Computed values

Task: estimate the GGA-PBE result for cubic Ti₂LaCaO₆ in Fm3̄m, cubic (under 1.5 GPa pressure).
Answer: density of electronic states g(E) within roughly 0.2 eV on either side of the Fermi level 0.263 states/eV per atom

Q: What does AM05 give for rhombohedral CuPt₂Co in R3m, rhombohedral?
A: The density of electronic states g(E) within roughly 0.2 eV on either side of the Fermi level is 0.839 states/eV per atom, the average vF is 4.154 10⁵ m/s, the spin polarization ratio near the Fermi energy is -50.51 % and the maximum local spin moment is 1.917 μ_B.

Task: estimate the SCAN result for orthorhombic RhNb in Pmma, orthorhombic (+1% strain applied along the [010] axis).
Answer: density of electronic states g(E) within roughly 0.2 eV on either side of the Fermi level 0.936 states/eV per atom and average vF 4.108 10⁵ m/s

Q: What does LDA give for GeGa2Te4 in R3m (+1.6% biaxial strain in the (0001) plane, other dimensions held) (remark: doubtful)?
A: The density of electronic states g(E) within roughly 0.2 eV on either side of the Fermi level is 0.253 states/eV per atom.

Q: What does GGA-PBEsol give for orthorhombic PtCo₃Fe₂ in Cmmm, orthorhombic?
A: The density of electronic states g(E) within roughly 0.2 eV on either side of the Fermi level is 0.849 states/eV per atom, the spin polarization ratio near the Fermi energy is -66.32 % and the maximum local spin moment is 2.764 μ_B.

Q: What does LDA give for orthorhombic W₂NbTaC₂N₂ in Pmm2, orthorhombic (+4.5% isotropic strain within the (001) plane)?
A: The density of electronic states g(E) within roughly 0.2 eV on either side of the Fermi level is 0.095 states/eV per atom.

Task: estimate the GGA-PBEsol result for tetragonal RuAlLa₂O₆ in P4/mmm, tetragonal.
Answer: density of electronic states g(E) within roughly 0.2 eV on either side of the Fermi level 0.345 states/eV per atom

Q: What does GGA-PBE give for tetragonal NbZrBa₂O₆ in P4/mmm, tetragonal (-2% strain applied along the [100] axis)?
A: The density of electronic states g(E) within roughly 0.2 eV on either side of the Fermi level is 0.233 states/eV per atom, the strain-induced change in total energy is 4.886 meV atom⁻¹ and the uniaxial stress σ (positive in tension) is -5.709 GPa.

Task: estimate the GGA-PBEsol result for orthorhombic Co₄Ir₂MoW in Amm2, orthorhombic ([001]–[100] shear strain: +1.2%).
Answer: density of electronic states g(E) within roughly 0.2 eV on either side of the Fermi level 0.793 states/eV per atom, spin polarization ratio near the Fermi energy 8.25 %, maximum local spin moment 0.531 μ_B, strain-induced change in total energy 0.729 meV atom⁻¹ and shear stress 1.572 GPa

Q: What does GGA-PBEsol give for hexagonal WCrN₂ in P6̄m2, hexagonal (-1.5% isotropic strain within the (0001) plane)?
A: The density of electronic states g(E) within roughly 0.2 eV on either side of the Fermi level is 0.754 states/eV per atom, the average vF is 3.653 10⁵ m/s, the maximum local spin moment is 0.056 μ_B and the strain-induced change in total energy is 10.17 meV atom⁻¹.

Task: estimate the r²SCAN result for tetragonal Al₂Ni in I4/mmm, tetragonal.
Answer: density of electronic states g(E) within roughly 0.2 eV on either side of the Fermi level 0.265 states/eV per atom and average vF 7.750 10⁵ m/s

Q: What does GGA-PBEsol give for trigonal GaAgSeTe in P3m1, trigonal (remark: doubtful)?
A: The density of electronic states g(E) within roughly 0.2 eV on either side of the Fermi level is 0.093 states/eV per atom.

Q: What does PBE+D3(BJ) give for BiVS4 in P-6m2?
A: The density of electronic states g(E) within roughly 0.2 eV on either side of the Fermi level is 0.669 states/eV per atom, the spin polarization ratio near the Fermi energy is -20.70 % and the maximum local spin moment is 0.845 μ_B.

Q: What does SCAN give for monoclinic MoW₃VC₄N in Cm, monoclinic (+0.75% strain applied along the [100] axis)?
A: The density of electronic states g(E) within roughly 0.2 eV on either side of the Fermi level is 0.150 states/eV per atom.

Task: estimate the GGA-PBEsol result for Li2NiAlO4 in C2/m (-3% biaxial strain in the (001) plane).
Answer: density of electronic states g(E) within roughly 0.2 eV on either side of the Fermi level 0.298 states/eV per atom, spin polarization ratio near the Fermi energy 99.92 %, maximum local spin moment 0.729 μ_B, strain-induced change in total energy 13.36 meV atom⁻¹ and half-trace of the in-plane stress tensor (compression negative) -7.937 GPa

Q: What does WC give for rhombohedral metallic silver in R3̄m, rhombohedral?
A: The density of electronic states g(E) within roughly 0.2 eV on either side of the Fermi level is 0.284 states/eV per atom and the average vF is 12.91 10⁵ m/s.

Task: estimate the GGA-PBEsol result for a two-dimensional structure of gallium(III) antimonide (using the AlSb cell parameters) (remark: doubtful).
Answer: density of electronic states g(E) within roughly 0.2 eV on either side of the Fermi level 0.426 states/eV per atom

Q: What does rSCAN give for Mn4Ga3Al in Pmmm (on the lattice of Ti4Ga3Al)?
A: The density of electronic states g(E) within roughly 0.2 eV on either side of the Fermi level is 0.605 states/eV per atom, the spin polarization ratio near the Fermi energy is -38.01 % and the maximum local spin moment is 3.550 μ_B.

Q: What does r²SCAN give for hexagonal PbPt in P6₃/mmc, hexagonal?
A: The density of electronic states g(E) within roughly 0.2 eV on either side of the Fermi level is 0.459 states/eV per atom.

Q: What does GGA-PBE give for hexagonal CoIr in P6₃/mmc, hexagonal (+3.6% isotropic strain within the (0001) plane) (remark: not the ground state)?
A: The density of electronic states g(E) within roughly 0.2 eV on either side of the Fermi level is 1.517 states/eV per atom, the average vF is 2.872 10⁵ m/s, the spin polarization ratio near the Fermi energy is -21.47 %, the maximum local spin moment is 1.666 μ_B, the strain-induced change in total energy is 57.08 meV atom⁻¹ and the half-trace of the in-plane stress tensor (compression negative) is 17.59 GPa.

Q: What does PW91 give for tetragonal Au₃Co₃Sb₂ in P4mm, tetragonal?
A: The density of electronic states g(E) within roughly 0.2 eV on either side of the Fermi level is 0.975 states/eV per atom, the spin polarization ratio near the Fermi energy is -41.16 % and the maximum local spin moment is 1.408 μ_B.

Task: estimate the GGA-PBE result for monoclinic Pt₄GeSi₃ in Pm, monoclinic (-1% strain applied along the [010] axis).
Answer: density of electronic states g(E) within roughly 0.2 eV on either side of the Fermi level 0.248 states/eV per atom, strain-induced change in total energy 0.588 meV atom⁻¹ and uniaxial stress σ (positive in tension) -1.180 GPa

Task: estimate the GGA-PBE result for K2NiF4-type SRO214.
Answer: density of electronic states g(E) within roughly 0.2 eV on either side of the Fermi level 0.524 states/eV per atom

Task: estimate the r²SCAN result for rhombohedral AlTa in R3̄m, rhombohedral.
Answer: density of electronic states g(E) within roughly 0.2 eV on either side of the Fermi level 0.579 states/eV per atom and average vF 5.020 10⁵ m/s